Computed values

Sn<sub>3</sub>ZrSe<sub>8</sub> (R-3m)
functional: LDA
remark: doubtful
density of states within about 0.4 eV of the Fermi level: 0.270 states/eV per atom